Bi4Sb2SeTe8 [Cm], two-dimensional crystal, thickness of 2 layers | rev-vdW-DF2 (remark: doubtful) | ionization potential: 5.3 eV
Cs2NbClI5 [I4mm] | LDA | density of states N(E) averaged over approximately EF ± 0.4 eV: 0.797 states/eV per atom
HfSSe [C2/m], two-dimensional crystal, thickness of 2 layers | HISS | CBM effective mass: 0.37 m0
Ta2Nb5 [R-3m], (0001) face, film 19.9 angstroms in thickness | r2SCAN | density of states N(E) averaged over approximately EF ± 0.2 eV: 1.240 states/eV per atom
tolovkite (IrSbS), (001) face, film 6.0 angstroms in thickness | HSE06 | conduction band minimum below the vacuum level: 4.3 eV
CrFeCo2 [P4/mmm], Co_{Cr}×, 32 atoms per supercell, pure elements as reference | r²SCAN+rVV10 (remark: doubtful: it includes the strain energy of another functional's geometry) | formation energy E_f: 4.3 eV
CoPt3Se8 [R-3m] | HSE06 | density of states N(E) averaged over approximately EF ± 0.4 eV: 0.263 states/eV per atom
NaAcTe2, (11-20)-oriented film, t_film ≈ 9 Å, surface ∥ parent {110}_cubic, outermost Ac → Sb | HSE06 | calculated band gap: 1.7 eV
CsLiPbSe2 [C2/m], (001) surface, 9.8 Å film | HSE06 | calculated band gap: 2.1 eV
RbScGaF7 [Amm2] | r2SCAN | CBM effective mass: 0.65 m0
Sc2Pt4AlSi [Amm2], (010) face, film 5.3 angstroms in thickness | r2SCAN | average nearest-neighbor distance ⟨dNN⟩: 2.533 angstrom | slab thickness d between the centres of the outermost atoms: 3.944 angstrom | shortest interatomic distance: 2.411 angstrom
Cu3IrIn8 [Pm-3m] | r²SCAN+D3(BJ)-ATM+SOC (remark: doubtful) | density of states N(E) averaged over approximately EF ± 0.4 eV: 0.402 states/eV per atom | ΔH_mix relative to IrIn2 (Fm-3m) and CuIn2 (Fm-3m): -0.928 meV atom⁻¹